First-principles data

crystal & symmetry & system & theory & result \\
\hline
monoclinic Be1 O3 Sr2 & C2/c & temperature: 300 & r2SCAN & lattice thermal conductivity in its best direction at 300 K by the Boltzmann equation in r2SCAN 3.44 W/(m K); mean lattice thermal conductivity with one isotope of each element at 300 K by the Boltzmann equation in r2SCAN 2.63 W/(m K); share of the heat-carrying phonons' scattering that is by four-phonon collisions at 300 K by the Boltzmann equation in r2SCAN 8.6 %; free path beyond which half of the heat is carried at 300 K by the Boltzmann equation in r2SCAN 12.5 nm; lattice thermal conductivity along a at 300 K by the Boltzmann equation in r2SCAN 2.90 W/(m K); lattice thermal conductivity along b at 300 K by the Boltzmann equation in r2SCAN 2.26 W/(m K) \\
rhombohedral C3 N6 Sc2 & R-3c & - & r2SCAN & lattice thermal conductivity in its best direction at 300 K by the Boltzmann equation in r2SCAN 5.76 W/(m K) \\
orthorhombic Ca1 Ga2 Te4 & Cccm & - & r2SCAN & lattice thermal conductivity in its best direction at 300 K by the Boltzmann equation in r2SCAN 1.88 W/(m K) \\
tetragonal Ag2 Ge1 Mg1 Te4 & I-42m & - & r2SCAN & lattice thermal conductivity in its best direction at 300 K by the Boltzmann equation in r2SCAN 1.23 W/(m K); rise in the lattice thermal conductivity in r2SCAN at 300 K with one isotope of each element 1.0 % \\
tetragonal C1 In2 S1 & I-42d & - & r2SCAN & lattice thermal conductivity in its best direction at 300 K by the Boltzmann equation in r2SCAN 16.64 W/(m K) \\
orthorhombic Ca2 O5 Y2 & Cmce & - & r2SCAN & lattice thermal conductivity in its best direction at 300 K by the Boltzmann equation in r2SCAN 3.67 W/(m K) \\
Lu2S3 & R-3c & - & r2SCAN & lattice thermal conductivity in its best direction at 300 K by the Boltzmann equation in r2SCAN 7.65 W/(m K) \\
tetragonal Cd1 Mg14 O16 Zn1 & P4/mmm & - & r2SCAN & lattice thermal conductivity in its best direction at 300 K by the Boltzmann equation in r2SCAN 16.05 W/(m K); rise in the lattice thermal conductivity in r2SCAN at 300 K with one isotope of each element 3.11 % \\
monoclinic Ag2 Ba2 Te3 & C2/m & - & r2SCAN+rVV10 & lattice thermal conductivity in its best direction at 300 K by the Boltzmann equation in r2SCAN 0.57 W/(m K) \\
trigonal N3 Sc2 Y1 & P-3m1 & - & r2SCAN & lattice thermal conductivity in its best direction at 300 K by the Boltzmann equation in r2SCAN 16.38 W/(m K) \\
monoclinic Ge1 Mg2 N4 Sn1 & Pc & temperature: 300 & r2SCAN & lattice thermal conductivity in its best direction at 300 K by the Boltzmann equation in r2SCAN 46.71 W/(m K); mean lattice thermal conductivity with one isotope of each element at 300 K by the Boltzmann equation in r2SCAN 48.11 W/(m K); share of the heat-carrying phonons' scattering that is by four-phonon collisions at 300 K by the Boltzmann equation in r2SCAN 2.1 %; free path beyond which half of the heat is carried at 300 K by the Boltzmann equation in r2SCAN 387.0 nm; lattice thermal conductivity along a at 300 K by the Boltzmann equation in r2SCAN 43.16 W/(m K); lattice thermal conductivity along b at 300 K by the Boltzmann equation in r2SCAN 44.37 W/(m K) \\
GaGeO3 & P-31m & - & r2SCAN & lattice thermal conductivity in its best direction at 300 K by the Boltzmann equation in r2SCAN 29.98 W/(m K) \\